Simulation summary

| Formula | Symmetry | System | Theory | Remark | Result |
|---|---|---|---|---|---|
| HgCd2O3 | R-3m, no. 166 | Tb_Hg defect | r2SCAN with HSE06 band edges | further charges may be stable; 4f levels left out | (0/+) donor level above the valence band 1.30 eV; donor ionization energy (0/+) 0.02 eV |
| Li2ScIO6 | R3 | C on O's site, site 9b at 0.01 0.38 0.45 | r2SCAN with HSE06 band edges | further charges may be stable | (2+/4+) transition level above the valence band 1.48 eV; (2+/4+) transition level below the conduction band 3.18 eV; (+/2+) double donor level above the valence band 2.93 eV; (+/2+) double donor level below the conduction band 1.73 eV; (0/+) donor level above the valence band 2.96 eV; donor ionization energy (0/+) 1.70 eV |
| 9R-barium metasilicate | - | H_i defect | DD-RSH-CAM | - | (-/+) transition level above the valence band 4.06 eV; (-/+) transition level below the conduction band 2.82 eV |
| ordered Ga0.75Al0.25N | P-43m, no. 215 | Ho_Ga defect | r2SCAN with HSE06 band edges | 4f levels left out | (0/+) donor level above the valence band 0.16 eV; donor ionization energy (0/+) 3.47 eV |
| Sc3GaTe6 | Cmc21, no. 36 | H_i defect | r2SCAN+rVV10 with HSE06 band edges | - | (-/+) transition level above the valence band 0.23 eV; (-/+) transition level below the conduction band 0.83 eV |
| Ag2CdSiSe2S2 | C2 | S vacancy | DD-RSH-CAM | - | (0/2+) transition level above the valence band 0.74 eV; (0/2+) transition level below the conduction band 1.42 eV; acceptor ionization energy (-/0) 1.88 eV; (-/0) acceptor level below the conduction band 0.27 eV |
| α-quartz silicon(IV) oxide | - | As_Si–B_Si center | hybrid DFT (HSE06) | the host may rearrange around As_Si–B_Si(-2) | (2-/0) transition level above the valence band 5.35 eV; (2-/0) transition level below the conduction band 2.44 eV |
| Ba2Y(CO3)2F3 | Pbcn, no. 60 | Vac_O defect, Wyckoff 8d, x = 0.2, y = 0.12, z = 0.86 | hybrid DFT (HSE06) | further charges may be stable | (2-/-) double acceptor level above the valence band 6.85 eV; (2-/-) double acceptor level below the conduction band 0.51 eV |
| wurtzite ZnO | P63mc | Cl on O's site next to a vacancy of O | DFT (r2SCAN) | - | (+/3+) transition level above the valence band 0.26 eV |
| Ag2ZnIn2S5 | Cm, no. 8 | Vac_Ag defect, position 2a, x/a = 0.21, y/b = 0, z/c = 0.21 | DD-RSH-CAM | further charges may be stable | (-/+) transition level above the valence band 0.14 eV; (-/+) transition level below the conduction band 1.56 eV |
| SrSnO3 | Cmcm | Ni on Sn's site | r2SCAN with HSE06 band edges | further charges may be stable | (0/+) donor level above the valence band 1.00 eV; donor ionization energy (0/+) 3.12 eV; acceptor ionization energy (-/0) 2.17 eV; (-/0) acceptor level below the conduction band 1.96 eV; (2-/-) double acceptor level above the valence band 2.66 eV; (2-/-) double acceptor level below the conduction band 1.47 eV |
| tetragonal barium metatitanate | - | Mo_Ti defect | r2SCAN with HSE06 band edges | further charges may be stable; By its imaginary polar vibration the perfect crystal would distort at 0 K, and these numbers are for the undistorted form | (+/2+) double donor level above the valence band 2.46 eV; (+/2+) double donor level below the conduction band 0.85 eV; (-/+) transition level above the valence band 2.73 eV; (-/+) transition level below the conduction band 0.58 eV |